Calculations on Ta2Pd3 (1 1 0) (space group #139) (slab thickness = 6.0 Å) with r2SCAN yield a surface energy of 2.26 J/m². Calculations on CoMoAs2 (10-10) (space group #194) (slab thickness = 8.9 Å) with r2SCAN yield a surface energy of 1.70 J/m². Calculations on HfNbSn (1 0 0) (space group #139) (slab thickness = 4.0 Å) with PBEsol yield a surface energy of 2.02 J/m². Calculations on NbW (0 0 1) (space group #129) (slab thickness = 19.4 Å) with r²SCAN+SOC yield a surface energy of 3.02 J/m². With HSE06, we obtain for the (001) surface of ScBiO3 (space group P21/c) (15.0 Å film) a surface energy of 0.38 J/m². Calculations on MnRhAs (11-20) (space group #186) (slab thickness = 6.0 Å) with PBEsol yield a surface energy of 1.47 J/m². With r²SCAN+SOC, we obtain for Ta5Rh4Pd (1 0 1) (space group #123) (slab thickness = 11.2 Å) (remark: doubtful: it includes the strain energy of another functional's geometry) a surface energy of 2.74 J/m². With LDA, we obtain for the (11-20) surface of Al2B3P4As (space group R3m) (6.9 Å film) (remark: doubtful: it includes the strain energy of another functional's geometry) a surface energy of 1.02 J/m². Calculations on MoInO4 (0 1 0) (space group #65) (slab thickness = 13.6 Å) with PET-OMat-S (machine-learned potential) yield a surface energy of 0.54 J/m². Calculations on UCoGe (0 1 0) (space group #62) (slab thickness = 4.3 Å) with rVV10 (remark: doubtful: it includes the strain energy of another functional's geometry) yield a surface energy of 1.48 J/m². With PBEsol, we obtain for the (100) surface of Ce2Pd2Pb (space group P4/mbm) (3.9 Å film) a surface energy of 1.41 J/m². With PET-OMat-S (machine-learned potential), we obtain for the (001) surface of CrCo4 (space group I4/m) (5.2 Å film) a surface energy of 2.72 J/m². Calculations on KBaSb (1 1 0) (space group #216) (slab thickness = 17.3 Å) with HSE06 yield a surface energy of 0.35 J/m². With r²SCAN+SOC, we obtain for ZrIn2 (0 0 1) (space group #141) (slab thickness = 20.3 Å) (remark: doubtful: it includes the strain energy of another functional's geometry) a surface energy of 1.10 J/m². Calculations on the (0001) surface of FeCuO3 (space group R-3) (4.5 Å film) with PBEsol (remark: not the ground state) yield a surface energy of 0.50 J/m². With BEEF-vdW, we obtain for Sc5SnBi4 (1 1 0) (space group #87) (slab thickness = 13.2 Å) (remark: doubtful: it includes the strain energy of another functional's geometry) a surface energy of 0.74 J/m².